Calculated properties

According to GGA-PBEsol, a V<sub>O</sub><sup>0</sup> center in BaMnWO<sub>6</sub> (barium manganese tungsten oxide) (P312) (27-atom cell) has a calculated widest gap near the Fermi level of 0.654 eV and a calculated gap between filled and empty levels of 0.654 eV.